Computed values

Q: What does transition-state theory on HSE06-D3(BJ)//r2SCAN+rVV10 give for the reaction [C4H10O3P]* + Ru(dmbd)(CO)3 → [C4H10O3P]Ru(dmbd)(CO)2* + CO (Ru(dmbd)(CO)3 = tricarbonyl(2,3-dimethylbutadiene)ruthenium) at a full inhibitor layer of butylphosphonic acid (bound by BuPO3H2 + OH* → PC4H10O3* + H2O; 3.4 per nm²), less one molecule per cell, on a-SiO$_2$ with a surface OH coverage of 4.1 per nm² (1.45 nm² cell, gas at 10 Pa) (remark: not checked against measurements; one patch of a glass that a learned potential made; the reference layer relaxed to a lower form; the slab has a lower form; with estimated vibrations)?
A: The E$_a$ for desorption of the gaseous product (Arrhenius, 250 °C) is 0.19 eV and the 250 °C desorption rate constant of the gaseous product, as log10(k/s⁻¹) is 11.3.

Q: What does transition-state theory on r2SCAN+rVV10 give for the reaction OH* + EtOH → OEt* + H2O (EtOH = ethanol) on β-Si$_3$N$_4$(0001) with mixed OH/NH termination (6.0 and 6.0 groups per nm², respectively) (1.50 nm² cell, gas at 10 Pa) (remark: not checked against measurements; the slab has a lower form)?
A: The E$_a$ for desorption of the gaseous product (Arrhenius, 250 °C) is 0.44 eV, the log10 of the pre-exponential factor for product desorption in s⁻¹ at 250 °C is 16.6 and the 250 °C desorption rate constant of the gaseous product, as log10(k/s⁻¹) is 12.4.

Task: estimate the transition-state theory on optB88-vdW//r2SCAN+rVV10 result for the reaction C4H10O3P* + H2 → BuPO3H2 + H* at a full inhibitor layer of butylphosphonic acid (bound by BuPO3H2 + OH* → PC4H10O3* + H2O; 5.4 per nm²) on a-Al$_2$O$_3$ with a surface OH coverage of 7.2 per nm² (1.11 nm² cell, gas at 10 Pa) (remark: r2SCAN+rVV10 missed its lab check on layers' densities and losses; one patch of a glass that a learned potential made; other bonds change too; the reference surface relaxed to a lower form; the slab has a lower form).
Answer: E$_a$ for desorption of the gaseous product (Arrhenius, 250 °C) 1.16 eV and 250 °C desorption rate constant of the gaseous product, as log10(k/s⁻¹) 11.1

Q: What does transition-state theory on optB88-vdW//r2SCAN+rVV10 give for the reaction [C6H6N]* + Hf(MeCp)2Me2 → Me* + [C6H6N]Hf(MeCp)2Me (Hf(MeCp)2Me2 = dimethylbis(methylcyclopentadienyl)hafnium) at a full inhibitor layer of aniline (bound by aniline + OH* → C6H6N* + H2O; 4.2 per nm²), less one molecule per cell, on a-HfO$_2$ with a surface OH coverage of 6.7 per nm² (1.19 nm² cell, gas at 10 Pa) (remark: not checked against measurements; one patch of a glass that a learned potential made; with estimated vibrations)?
A: The E$_a$ for desorption of the gaseous product (Arrhenius, 250 °C) is 1.44 eV and the 250 °C desorption rate constant of the gaseous product, as log10(k/s⁻¹) is 6.0.

Task: estimate the transition-state theory on rev-vdW-DF2//r2SCAN+rVV10 result for the reaction Ru(tmm)(CO)3 → Ru(tmm)(CO)2* + CO (Ru(tmm)(CO)3 = tricarbonyl(trimethylenemethane)ruthenium) at a full inhibitor layer of acetylacetone (enol) (bound by Hacac + OH* → C5H7O2* + H2O; 2.0 per nm²), less one molecule per cell, on amorphous TiO2 with 4.1 OH per nm² (1.46 nm² cell, gas at 10 Pa) (remark: not checked against measurements; one patch of a glass that a learned potential made; with estimated vibrations).
Answer: E$_a$ for desorption of the gaseous product (Arrhenius, 250 °C) 0.20 eV and 250 °C desorption rate constant of the gaseous product, as log10(k/s⁻¹) 12.4

Task: estimate the transition-state theory on optB88-vdW//r2SCAN+rVV10 result for the reaction CH3S* + H2 → MeSH + H* at a full inhibitor layer of methanethiol (bound by MeSH → CH3S* + ½ H2; 6.1 per nm²) on clean Cu(111) (1.48 nm² cell, gas at 10 Pa) (remark: r2SCAN+rVV10 missed its lab check on layers' densities and losses).
Answer: E$_a$ for desorption of the gaseous product (Arrhenius, 250 °C) 0.52 eV and 250 °C desorption rate constant of the gaseous product, as log10(k/s⁻¹) 11.3

Task: estimate the transition-state theory on optB88-vdW//r2SCAN+rVV10 result for the reaction OH* + aniline → NHPh* + H2O on Si0.5Ge0.5(100), with OH on each dimer's Si and H on its Ge, on alternate sides of the row (1.22 nm² cell, gas at 10 Pa) (remark: not checked against measurements; one random arrangement of the alloy; with estimated vibrations).
Answer: E$_a$ for desorption of the gaseous product (Arrhenius, 250 °C) 0.58 eV and 250 °C desorption rate constant of the gaseous product, as log10(k/s⁻¹) 10.8

Task: estimate the transition-state theory on HSE06-D3(BJ)//r2SCAN+rVV10 result for the reaction OH* + aniline → NHPh* + H2O on hydroxylated monoclinic ZrO$_2$($\bar{1}$11) with 4.5 bridging OH nm⁻² (1.33 nm² cell, gas at 10 Pa) (remark: not checked against measurements).
Answer: E$_a$ for desorption of the gaseous product (Arrhenius, 250 °C) 1.14 eV and 250 °C desorption rate constant of the gaseous product, as log10(k/s⁻¹) 5.9